First-principles data

- rhombohedral ZrV2CrC4 [R3m, no. 160]: DFT-PBEsol magnetization M 0.13 μ_B/atom
- cubic UIrSb [F-43m, no. 216]: DFT-PBEsol Debye temperature (elastic) 205.8 K
- rhombohedral Cu2NiSn [R3m, no. 160], under 2.5 GPa pressure: DFT-PBEsol calculated energy band gap 0.00 eV
- AlB2-type chromium diboride: DFT-PBEsol speed of sound (longitudinal, polycrystalline) 9.040 km s⁻¹, aggregate shear-wave velocity V_S 5.080 km s⁻¹, Debye temperature (elastic) 864.6 K; vs measured: Debye temperature 690 K (calorimetric, corrected for antiferromagnetic magnon contribution, low-temperature heat capacity)
- cubic Ta5Nb3 [Im-3m, no. 229]: rev-vdW-DF2 V/N 17.9 A^3/atom
- rhombohedral CrTi2MoN4 [R3m, no. 160], at the lattice parameters of CrTi2ZrN4: DFT-PBEsol calculated energy band gap 0.00 eV
- tetragonal ZrTiCoIn [P4mm, no. 99]: PET-OMat-S (machine-learned potential) lowest q = 0 optical phonon frequency ν_opt (minus sign if imaginary) 91.75 cm⁻¹
- hexagonal SrTiB4 [P6/mmm, no. 191]: DFT-r2SCAN formation energy -0.48 eV/atom
- YFeGa [P4/nmm], +2% biaxial strain in the (110) plane: DFT (LDA) power reflection coefficient at 589 nm 43.53 %, refractive index at 589 nm 2.682, extinction coefficient at 589 nm 2.333, refractive index at 193 nm 1.918, extinction coefficient at 193 nm 1.499
- AgAu2Pb [Cmc21]: DFT-PBEsol Hill shear modulus 13.87 GPa, polycrystalline Young's modulus (Hill) 39.56 GPa, Poisson's ratio (Voigt–Reuss–Hill average) 0.426, speed of sound (longitudinal, polycrystalline) 2.708 km s⁻¹, aggregate shear-wave velocity V_S 0.971 km s⁻¹, Debye temperature (elastic) 121.0 K
- orthorhombic Pt4In3Tl [Fmmm, no. 69]: rev-vdW-DF2 (remark: doubtful: it includes the strain energy of another functional's geometry) formation energy -0.17 eV/atom
- hexagonal ThBi [P63/mmc, no. 194]: PET-MAD-S 1.6 (machine-learned potential) formation energy -0.71 eV/atom